amorphous ternary oxide containing indium and zinc in a mole ratio of 1 to 5, O atom (of a hydroxyl; neighbours Zn at 1.97 Å (which has 4 O), Zn at 2.13 Å (4 O), In at 2.30 Å (5 O); H at 1.006 Å; 1.01 Å from the defect) at interstitial H (charge -1; as a hydroxyl; nearest metals Zn at 2.3 Å, Zn at 2.3 Å, Zn at 2.5 Å, Zn at 2.5 Å and In at 2.6 Å) / LAK on r²SCAN geometries (remark: such values missed their lab check; a learned potential made the glass; it may ionize in a larger cell; metals trap two of the electrons, and in HSE06 such forms are almost never as stable as charge +1) / ¹⁷O QCC (C_Q): -3.91 MHz / EFG asymmetry parameter η: 0.30
amorphous In-Ga-Zn oxide (In:Ga:Zn = 3:2:1), O atom (bonded to 3 In at 2.01 to 2.16 Å), defect-free, quenched sample 8 / r2SCAN (remark: such values missed their lab check; a learned potential made the glass) / ¹⁷O QCC (C_Q): 4.37 MHz / EFG asymmetry parameter η: 0.66
amorphous In-Ga-Zn oxide (In:Ga:Zn = 2:3:1), O atom (bonded to 1 In, 2 Ga and 1 Zn; 2.75 Å from the defect) at an O vacancy with one H 2.9 Å away (charge -1; as H on metal; the missing O was bonded to 1 In and 2 Ga; the metals nearest to the vacant site are Ga at 1.4 Å, Ga at 1.6 Å, In at 2.2 Å, Ga at 2.8 Å and Ga at 3.5 Å) / r2SCAN (remark: such values missed their lab check; a learned potential made the glass; metals trap two of the electrons, and in HSE06 such forms are almost never as stable as charge +1) / ¹⁷O QCC (C_Q): -3.11 MHz / EFG asymmetry parameter η: 0.89
amorphous In-Ga-Zn oxide (In:Ga:Zn = 1:3:6), O atom (bonded to 1 Ga and 3 Zn; 3.21 Å from the defect) at an O vacancy (charge 0; the missing O was bonded to 1 Ga and 3 Zn; nearest metals Ga at 1.6 Å, Zn at 1.6 Å, Zn at 2.1 Å, Zn at 2.4 Å and Ga at 3.4 Å) / LAK on r²SCAN geometries (remark: such values missed their lab check; a learned potential made the glass) / ¹⁷O QCC (C_Q): 2.56 MHz